Relaxed structures from a DFT study of O on As's site at the As core of the 30° Shockley partial in AlAs (F-43m)

They can include metastable forms and reference structures, such as a clean host or a free molecule. Learned potentials proposed many of the starting structures, and made any amorphous part.

The defect in the dipole's cell (Al288As287O, net moment 1 μB), relaxed in r2SCAN:
576
Lattice="21.4726 -19.6914 0.9582 20.3661 19.6914 -0.876 0 0 16.0645" pbc="T T T"
As 12.514 9.404 -0.383
Al 14.848 10.216 -0.258
Al 28.773 10.283 -0.295
As 17.203 6.13 -0.213
As 24.186 6.141 -0.171
Al 19.528 6.947 -0.174
Al 26.494 6.97 -0.223
As 19.514 9.407 -0.187
As 26.473 9.429 -0.222
Al 21.836 10.229 -0.176
As 14.882 12.685 -0.233
Al 17.216 13.503 -0.153
Al 24.169 13.515 -0.164
Al 24.245 3.683 -0.118
As 21.851 12.688 -0.139
As 17.288 15.967 -0.065
As 24.208 15.97 -0.086
Al 22.055 0.399 0.026
Al 19.627 16.802 -0.036
As 12.884 -0.44 0.11
Al 15.152 0.391 0.056
Al 26.91 -2.868 0.223
Al 12.988 -2.874 0.276
As 31.691 -3.601 0.373
Al 31.672 -6.096 0.472
As 8.41 -6.962 0.621
Al 10.714 -6.128 0.554
As 10.697 -3.678 0.633
Al 6.148 -2.876 0.717
Al 34.051 -2.853 0.814
As 6.361 -0.429 0.901
Al 4.075 0.416 1.002
As 41.302 -0.425 1.07
Al 39.005 0.414 1.125
As 34.264 -0.393 1.2
As 4.271 2.871 1.208
Al 6.645 3.617 1.287
As 6.673 6.096 1.382
Al 34.579 3.779 1.471
As 34.589 6.222 1.515
Al 9.008 6.913 1.536
As 11.271 2.617 1.601
Al 11.348 10.247 1.601
Al 10.963 0.074 1.67
As 32.26 3.05 1.666
As 13.651 6.033 1.689
Al 29.947 7.03 1.664
As 29.937 9.474 1.689
Al 13.638 3.528 1.751
Al 27.704 3.702 1.83
As 20.702 6.133 1.84
As 27.658 6.159 1.778
Al 15.987 6.895 1.778
Al 23.019 6.958 1.835
As 16.003 9.372 1.76
As 23.001 9.418 1.827
Al 18.334 10.205 1.818
Al 25.317 10.251 1.793
As 25.329 12.713 1.831
As 18.44 2.855 1.879
As 25.411 2.862 1.896
Al 20.757 3.674 1.898
As 18.365 12.672 1.855
Al 20.692 13.501 1.877
Al 23.082 16.798 1.946
As 23.25 -0.423 2.035
As 30.123 -0.42 1.998
Al 18.575 0.402 2.044
Al 25.552 0.406 2.007
As 20.755 15.963 1.963
As 16.275 -0.423 2.09
Al 32.268 0.679 2.111
As 18.776 -16.815 2.204
Al 21.098 -15.989 2.168
As 21.153 -13.528 2.246
Al 21.14 -6.149 2.247
As 21.078 -3.693 2.174
Al 16.414 -2.875 2.202
Al 23.393 -2.878 2.18
Al 16.538 -12.677 2.308
Al 23.48 -12.715 2.254
As 23.498 -10.251 2.281
As 16.534 -10.226 2.336
Al 18.85 -9.416 2.286
Al 25.828 -9.443 2.323
As 18.824 -6.961 2.267
As 25.818 -6.977 2.294
As 14.116 -3.69 2.306
As 28.106 -3.688 2.273
Al 30.436 -2.857 2.325
Al 28.146 -6.155 2.363
Al 14.177 -6.137 2.357
As 30.498 -10.293 2.459
Al 11.886 -9.409 2.475
As 11.871 -6.961 2.522
As 32.842 -6.957 2.51
O 9.443 -0.745 2.535
Al 7.275 -6.131 2.641
Al 9.515 -2.614 2.583
Al 35.188 -6.175 2.722
As 7.288 -3.662 2.711
As 35.247 -3.706 2.807
Al 7.828 0.149 2.831
Al 37.606 -2.895 2.906
As 2.889 -0.431 2.972
Al 0.593 0.415 3.029
As 37.832 -0.435 3.11
Al 35.554 0.408 3.186
As 7.868 2.664 3.261
As 35.686 2.878 3.44
Al 33.433 7.022 3.544
Al 10.176 3.543 3.57
As 10.181 6.038 3.566
As 12.512 9.391 3.629
Al 31.106 3.852 3.682
As 31.101 6.276 3.669
Al 12.502 6.904 3.672
Al 28.773 10.262 3.712
As 14.888 2.812 3.798
As 28.864 2.881 3.836
As 17.187 6.106 3.8
As 24.184 6.138 3.841
Al 19.515 6.932 3.839
Al 26.491 6.97 3.79
As 19.507 9.394 3.827
As 26.468 9.424 3.79
Al 14.842 10.215 3.755
Al 21.829 10.22 3.838
As 14.871 12.688 3.784
As 21.936 2.855 3.914
Al 17.224 3.642 3.86
Al 24.24 3.681 3.896
As 21.847 12.681 3.876
Al 17.206 13.501 3.863
Al 24.165 13.507 3.854
As 24.21 15.966 3.939
As 12.528 -0.448 3.959
As 19.779 -0.423 4.04
Al 14.907 0.353 3.996
Al 22.076 0.4 4.03
Al 28.958 0.416 3.996
As 17.267 15.966 3.958
Al 19.604 16.799 3.98
As 26.68 -0.426 4.051
As 22.242 -16.815 4.17
Al 17.631 -15.982 4.228
Al 24.58 -15.999 4.176
As 17.599 -3.696 4.205
As 24.576 -3.701 4.21
Al 19.903 -2.877 4.172
Al 26.896 -2.877 4.249
As 17.675 -13.521 4.302
As 24.638 -13.536 4.263
Al 19.994 -12.703 4.262
Al 26.978 -12.736 4.325
As 27.001 -10.263 4.343
As 20.005 -10.243 4.291
Al 22.328 -9.43 4.284
As 15.351 -6.968 4.343
As 22.309 -6.97 4.263
Al 24.633 -6.161 4.287
Al 17.66 -6.148 4.277
Al 12.92 -2.84 4.302
As 13.062 -10.23 4.449
Al 15.375 -9.416 4.355
Al 29.334 -9.443 4.444
As 29.344 -6.96 4.396
As 31.704 -3.612 4.393
Al 10.672 -6.107 4.509
Al 31.676 -6.108 4.489
As 10.613 -3.624 4.542
As 8.39 -6.981 4.631
Al 6.161 -2.9 4.77
Al 34.076 -2.877 4.813
As 6.47 -0.452 4.845
Al 4.131 0.4 4.944
As 41.234 -0.426 5.088
Al 32.236 0.679 5.083
As 34.38 -0.433 5.187
Al 38.94 0.416 5.159
As 4.285 2.855 5.212
Al 6.655 3.602 5.25
As 6.678 6.086 5.36
Al 34.584 3.774 5.471
As 34.588 6.218 5.534
Al 9.01 6.904 5.54
As 32.274 3.029 5.647
Al 11.348 10.244 5.613
As 11.386 2.758 5.673
As 13.687 6.102 5.713
Al 29.94 7.032 5.699
As 29.933 9.471 5.708
Al 13.717 3.629 5.785
Al 27.69 3.705 5.835
As 27.651 6.159 5.792
Al 16.019 6.929 5.795
Al 23.012 6.942 5.85
As 16.016 9.396 5.773
As 22.986 9.398 5.843
Al 18.344 10.216 5.833
Al 25.3 10.214 5.812
As 18.437 2.85 5.884
As 25.399 2.86 5.91
Al 20.755 3.666 5.909
As 20.696 6.123 5.852
As 18.368 12.679 5.868
As 25.291 12.665 5.852
Al 20.693 13.504 5.89
As 16.253 -0.426 5.981
As 30.23 -0.384 5.985
Al 18.563 0.395 6.002
Al 25.516 0.405 6.042
As 20.747 15.966 5.973
Al 23.067 16.808 5.957
As 23.224 -0.428 6.06
As 18.758 -16.814 6.225
Al 21.083 -15.987 6.185
As 21.073 -3.696 6.195
Al 16.417 -2.873 6.195
Al 23.387 -2.882 6.199
Al 11.643 0.324 6.152
As 21.145 -13.526 6.263
Al 16.536 -12.679 6.325
Al 23.472 -12.708 6.267
As 23.495 -10.246 6.295
Al 18.847 -9.419 6.304
Al 25.827 -9.438 6.338
As 18.82 -6.964 6.288
As 25.821 -6.97 6.31
Al 21.137 -6.152 6.266
As 14.126 -3.713 6.269
As 28.118 -3.675 6.288
Al 30.45 -2.831 6.334
As 16.53 -10.227 6.356
Al 14.178 -6.161 6.35
Al 28.15 -6.146 6.38
As 30.499 -10.3 6.469
Al 11.888 -9.431 6.46
As 11.872 -6.987 6.459
As 32.84 -6.961 6.529
Al 7.233 -6.219 6.668
Al 35.181 -6.164 6.744
Al 9.537 -3.016 6.682
As 7.23 -3.783 6.758
As 35.227 -3.691 6.845
Al 37.585 -2.881 6.93
As 2.889 -0.418 6.924
Al 0.59 0.416 7.001
Al 7.372 0.415 6.989
As 37.746 -0.415 7.15
As 9.544 -0.613 7.268
Al 35.448 0.456 7.28
As 7.789 2.838 7.311
As 35.658 2.909 7.472
Al 10.178 3.589 7.609
As 10.175 6.074 7.59
Al 33.424 7.024 7.566
As 12.515 9.411 7.648
Al 31.103 3.774 7.69
As 31.109 6.22 7.676
Al 12.507 6.931 7.695
Al 28.767 10.241 7.736
As 14.96 2.851 7.821
As 28.842 2.891 7.841
As 17.213 6.136 7.818
Al 26.488 6.953 7.814
As 19.512 9.406 7.845
As 26.462 9.405 7.81
Al 14.85 10.225 7.77
As 14.878 12.694 7.796
As 21.933 2.851 7.932
Al 17.274 3.678 7.88
Al 24.241 3.674 7.918
As 24.179 6.13 7.86
Al 19.535 6.947 7.857
Al 21.832 10.221 7.856
As 21.836 12.68 7.894
Al 17.213 13.508 7.877
Al 24.15 13.499 7.871
As 19.736 -0.419 8.045
As 26.714 -0.416 8.042
Al 15.224 0.402 8.031
Al 22.046 0.395 8.048
Al 29.003 0.446 7.959
As 17.276 15.972 7.965
As 24.173 15.956 7.951
Al 19.612 16.806 7.996
As 12.979 -0.467 8.081
As 22.24 -16.815 8.176
Al 17.614 -15.98 8.25
Al 24.578 -15.994 8.179
As 17.583 -3.689 8.217
As 24.58 -3.695 8.225
Al 19.89 -2.873 8.186
As 17.67 -13.519 8.321
As 24.637 -13.533 8.267
Al 19.989 -12.702 8.28
Al 26.981 -12.746 8.32
As 27.003 -10.271 8.349
As 20.004 -10.243 8.308
Al 22.326 -9.428 8.301
As 22.31 -6.968 8.28
Al 24.634 -6.156 8.302
Al 17.647 -6.145 8.292
Al 13.017 -2.923 8.303
Al 26.9 -2.868 8.261
Al 15.363 -9.416 8.374
As 15.334 -6.963 8.362
As 29.343 -6.962 8.41
As 31.695 -3.606 8.411
As 13.043 -10.215 8.471
Al 29.334 -9.444 8.454
Al 10.746 -6.298 8.527
Al 31.672 -6.098 8.504
As 10.782 -3.892 8.548
As 8.404 -7.015 8.649
Al 6.108 -2.905 8.771
Al 34.052 -2.821 8.853
As 6.154 -0.435 8.914
Al 3.92 0.439 9.003
As 41.274 -0.42 9.091
Al 38.973 0.414 9.149
As 34.212 -0.371 9.241
As 4.243 2.884 9.239
Al 6.608 3.679 9.303
As 6.659 6.142 9.397
Al 34.543 3.774 9.515
As 34.579 6.223 9.559
Al 9.006 6.929 9.566
Al 11.349 10.26 9.633
As 11.446 2.824 9.669
As 32.238 3.029 9.676
As 13.709 6.138 9.727
Al 29.95 7.018 9.705
As 29.939 9.46 9.726
As 9.607 -0.605 9.799
Al 13.768 3.676 9.795
As 27.659 6.149 9.814
Al 16.038 6.953 9.812
As 16.024 9.416 9.791
Al 25.308 10.225 9.827
As 18.457 2.861 9.911
As 25.411 2.858 9.931
Al 20.77 3.676 9.932
Al 27.711 3.69 9.877
As 20.707 6.133 9.873
Al 23.021 6.95 9.87
As 22.995 9.407 9.861
Al 18.352 10.229 9.851
As 18.369 12.692 9.888
As 25.306 12.679 9.861
Al 20.693 13.511 9.912
As 30.086 -0.428 9.973
Al 11.804 0.407 10.02
Al 25.543 0.402 10.046
As 20.746 15.972 9.997
Al 23.069 16.807 9.984
As 16.315 -0.416 10.095
As 23.238 -0.424 10.067
Al 18.61 0.406 10.066
As 18.759 -16.815 10.234
Al 21.08 -15.987 10.195
As 21.072 -3.691 10.206
Al 16.439 -2.871 10.232
Al 23.388 -2.879 10.213
As 21.146 -13.527 10.276
Al 16.529 -12.679 10.345
Al 23.474 -12.712 10.281
As 23.494 -10.25 10.31
Al 18.844 -9.417 10.32
Al 25.824 -9.443 10.347
As 18.818 -6.961 10.301
As 25.814 -6.978 10.322
Al 21.135 -6.149 10.28
As 14.145 -3.707 10.331
As 28.097 -3.694 10.305
Al 30.418 -2.838 10.345
Al 32.219 0.674 10.335
As 16.527 -10.227 10.372
Al 14.182 -6.16 10.386
Al 28.141 -6.156 10.394
As 30.499 -10.281 10.488
Al 11.892 -9.431 10.518
As 32.844 -6.948 10.543
Al 9.579 -2.997 10.473
As 11.879 -6.988 10.562
Al 7.249 -6.197 10.667
As 7.266 -3.75 10.726
Al 35.188 -6.16 10.754
As 35.246 -3.695 10.842
Al 7.514 0.415 10.791
Al 37.603 -2.883 10.942
As 2.844 -0.421 11.02
As 37.831 -0.427 11.147
Al 0.556 0.419 11.065
Al 35.531 0.384 11.234
As 7.83 2.83 11.293
As 35.669 2.866 11.474
Al 10.206 3.597 11.619
As 10.185 6.083 11.6
Al 33.426 7.034 11.592
Al 31.139 3.838 11.72
As 31.102 6.27 11.71
Al 12.514 6.94 11.713
As 12.517 9.419 11.664
Al 28.782 10.264 11.749
As 14.952 2.863 11.843
As 17.215 6.138 11.835
Al 26.499 6.969 11.827
As 26.475 9.424 11.826
Al 14.852 10.233 11.789
As 14.876 12.702 11.816
As 28.887 2.866 11.87
Al 17.275 3.678 11.901
Al 24.248 3.68 11.934
As 24.191 6.138 11.878
Al 19.538 6.952 11.874
As 19.52 9.413 11.861
Al 21.841 10.232 11.872
As 21.856 12.694 11.908
Al 17.211 13.512 11.899
Al 24.175 13.519 11.885
Al 28.988 0.388 12.017
As 21.942 2.858 11.954
As 17.271 15.975 11.992
As 24.235 15.98 11.959
Al 19.607 16.806 12.02
As 12.805 -0.425 12.12
As 19.781 -0.417 12.086
As 26.688 -0.423 12.085
Al 15.111 0.412 12.072
Al 22.083 0.401 12.072
As 22.223 -16.811 12.197
Al 24.556 -15.984 12.207
As 17.601 -3.691 12.245
As 24.573 -3.702 12.242
Al 19.906 -2.872 12.209
Al 17.61 -15.988 12.261
As 17.673 -13.524 12.335
As 24.63 -13.524 12.293
Al 19.992 -12.705 12.295
As 20.004 -10.244 12.323
Al 22.327 -9.431 12.317
As 22.307 -6.97 12.296
Al 24.633 -6.163 12.32
Al 17.657 -6.145 12.314
Al 12.962 -2.875 12.321
Al 26.892 -2.873 12.279
Al 26.965 -12.71 12.353
As 26.999 -10.244 12.371
Al 15.372 -9.413 12.395
As 15.347 -6.964 12.386
As 29.348 -6.95 12.425
As 31.71 -3.59 12.417
As 13.055 -10.212 12.512
Al 29.335 -9.43 12.474
Al 31.678 -6.085 12.518
Al 10.694 -6.103 12.557
As 10.65 -3.623 12.584
As 8.405 -6.978 12.662
Al 6.195 -2.882 12.777
Al 34.089 -2.853 12.854
As 6.447 -0.423 12.866
Al 32.285 0.672 12.932
Al 4.119 0.412 12.985
As 41.249 -0.421 13.147
Al 38.95 0.415 13.199
As 4.267 2.872 13.234
As 34.427 -0.439 13.275
Al 6.613 3.679 13.288
As 6.665 6.143 13.397
Al 34.572 3.774 13.505
As 34.595 6.22 13.57
Al 9.008 6.931 13.577
As 11.414 2.816 13.694
As 32.287 3.003 13.696
As 13.702 6.13 13.745
Al 29.95 7.038 13.736
Al 11.349 10.258 13.651
Al 13.737 3.664 13.815
As 27.661 6.16 13.83
Al 16.031 6.948 13.828
As 16.025 9.412 13.806
As 29.937 9.484 13.752
Al 25.314 10.239 13.842
As 18.449 2.86 13.933
As 25.414 2.863 13.948
Al 20.765 3.676 13.95
Al 27.712 3.699 13.86
As 20.705 6.135 13.89
Al 23.022 6.955 13.884
As 23 9.414 13.877
Al 18.353 10.227 13.866
As 18.378 12.69 13.901
As 25.32 12.695 13.88
Al 20.704 13.515 13.924
As 30.285 -0.361 14.017
As 20.769 15.976 14.004
Al 23.097 16.816 13.985
As 16.287 -0.418 14.094
As 23.239 -0.423 14.104
Al 11.684 0.389 14.149
Al 18.59 0.404 14.07
Al 25.539 0.405 14.081
Al 21.08 -15.987 14.221
As 21.076 -3.692 14.232
Al 16.422 -2.87 14.24
Al 23.391 -2.879 14.233
As 18.756 -16.814 14.254
As 21.148 -13.526 14.296
Al 23.475 -12.707 14.306
As 23.498 -10.245 14.33
Al 18.85 -9.416 14.338
As 18.822 -6.96 14.322
As 25.824 -6.969 14.343
Al 21.139 -6.149 14.3
As 14.126 -3.702 14.323
As 28.124 -3.672 14.315
Al 16.539 -12.675 14.358
As 16.534 -10.223 14.392
Al 25.83 -9.437 14.376
Al 14.175 -6.147 14.395
Al 28.153 -6.141 14.41
Al 30.449 -2.799 14.35
As 30.499 -10.279 14.503
Al 11.878 -9.378 14.522
As 11.851 -6.916 14.555
As 32.842 -6.948 14.56
Al 7.263 -6.162 14.69
Al 9.586 -2.82 14.716
Al 35.186 -6.166 14.781
As 7.297 -3.716 14.767
As 35.238 -3.699 14.879
Al 37.593 -2.881 14.969
As 2.952 -0.413 15
Al 7.51 0.425 14.968
Al 0.636 0.413 15.057
As 37.788 -0.419 15.203
As 9.711 -0.446 15.271
Al 35.5 0.453 15.295
As 7.768 2.866 15.301
As 35.675 2.907 15.498
Al 10.141 3.59 15.631
As 10.169 6.078 15.614
Al 33.427 7.034 15.591
Al 31.123 3.772 15.702
As 31.118 6.221 15.717
Al 12.498 6.92 15.73
As 14.934 2.837 15.855
As 28.86 2.894 15.881
Al 17.251 3.672 15.92
Al 29.051 0.45 15.976
As 21.938 2.857 15.969
As 19.746 -0.417 16.105
As 26.753 -0.412 16.087
As 22.25 -16.815 16.21
Al 24.587 -15.999 16.22
Al 19.892 -2.871 16.225
Al 17.626 -15.979 16.283
As 24.642 -13.536 16.307
Al 19.997 -12.701 16.313
As 20.01 -10.241 16.34
Al 22.332 -9.427 16.336
As 22.316 -6.967 16.312
Al 24.64 -6.155 16.336
Al 17.648 -6.142 16.328
As 17.583 -3.688 16.26
As 24.588 -3.693 16.258
As 17.678 -13.518 16.352
Al 26.985 -12.748 16.38
As 27.005 -10.271 16.394
Al 15.366 -9.407 16.408
As 15.335 -6.955 16.401
As 29.344 -6.958 16.443
As 13.045 -10.204 16.506
Al 29.335 -9.441 16.493
